First-principles data

Au4CuInSn6 (R3), neutral Au vacancy (site 4 of 4), 24-atom cell, from the pure elements by HSE06 (remark: doubtful: it includes the strain energy of another functional's geometry) => E_form 0.74 eV
K2TeI4 (I4/mmm), neutral K vacancy, 28-atom cell, from the pure elements by r2SCAN => E_form 3.65 eV
Nb2RuSi2 (C2/m), neutral Ru vacancy, 30-atom cell, from the pure elements by PBEsol => E_form 3.23 eV
Ca2Nb3O8 (#12), neutral v_Ca, pure-element reservoirs, 26-atom supercell by r2SCAN (remark: doubtful: a missing or small moment may come from starting with too little spin, or none) => E_form 3.57 eV
Si5C (#10), neutral Si_i, 24-atom supercell, C-rich conditions by PBEsol => E_form 1.29 eV
YZr2Ni9 (#123), neutral v_Ni (site 4 of 4), pure-element reservoirs, 48-atom supercell by r2SCAN => E_form 1.19 eV
InGaAsSb (Pmm2), neutral In-on-As antisite (site 3 of 3), 24-atom cell, from the pure elements by r2SCAN+D3(BJ)-ATM (remark: doubtful) => E_form 1.88 eV
LaRh2CoGa4 (#166), neutral v_Rh, pure-element reservoirs, 32-atom supercell by N12 (remark: doubtful: it includes the strain energy of another functional's geometry) => E_form 2.05 eV